{"compound": "PrO (praseodymium(II) oxide)", "space_group": "Fm-3m, no. 225", "method": "DFT-r2SCAN", "ε_2^inter(3 eV)": 1.2, "ε_2^inter(5 eV)": 0.35}
{"compound": "La2Cu3AuSn4", "space_group": "P-4m2, no. 115", "method": "DFT-r2SCAN", "spectral extent of optical hyperbolicity [eV]": 0.00, "average imaginary part of the interband relative permittivity (800–2500 nm)": 27}
{"compound": "Cs3Cr2I9", "space_group": "P6_3/mmc, no. 194", "method": "r2SCAN+U+rVV10", "m_e* (DOS) [m₀]": 2.3, "effective DOS N_c (T = 300 K) [per cm³]": 8.7e+19, "energy separation to the next conduction band of the same spin [eV]": 0.00, "hole mass [m₀]": 1.8, "density of states effective mass of holes [m₀]": 1.6, "effective valence band density of states (300 K) [per cm³]": 5.2e+19}
{"compound": "ZrWB2", "space_group": "Amm2, no. 38", "method": "DFT-r2SCAN", "volume [Å^3/atom]": 12}
{"compound": "MgZr3Rh4", "space_group": "R-3m, no. 166", "method": "DFT-r2SCAN", "calculated band gap [eV]": 0.0}
{"compound": "wolframite-type MnReO4", "method": "r2SCAN+U", "largest sphere-integrated spin magnetisation [μB]": 4.09}
{"compound": "TaRhAu", "space_group": "Imm2, no. 44", "method": "DFT-r2SCAN", "calculated band gap with SOC [eV]": 0.00}
{"compound": "Co2Ni3Rh2", "space_group": "C2/m", "method": "DFT-r2SCAN", "average QTAIM atomic volume of Co [Å3]": 10.4, "average QTAIM atomic volume of Ni [Å3]": 10.9, "average QTAIM atomic volume of Rh [Å3]": 14.4}
{"compound": "Sr2Cu7Al12", "space_group": "P-3, no. 147", "method": "DFT-r2SCAN", "Sr 4d PDOS at E_F (states/eV/Sr atom)": 0.33, "Cu 3d PDOS at E_F (states/eV/Cu atom)": 0.070, "Al 3p PDOS at E_F (states/eV/Al atom)": 0.30}
{"compound": "Na3Sr2WO6", "space_group": "C2/m, no. 12", "method": "r2SCAN+U", "a-axis electron effective mass [m₀]": 2.7, "effective mass of electrons along the crystallographic b axis [m₀]": 5.8, "electron effective mass perpendicular to the ab plane [m₀]": 5.9}
{"compound": "Ca2YNi9", "space_group": "R-3m, no. 166", "method": "DFT-r2SCAN", "volume [Å^3/atom]": 14}
{"compound": "Pm2TbIn3Se6", "space_group": "C2/m, no. 12", "method": "r2SCAN+rVV10", "hole effective mass m_h* normal to the (001) plane [m₀]": 0.14, "hole effective mass along the a axis [m₀]": 0.34, "effective mass of holes in the b direction [m₀]": 0.34}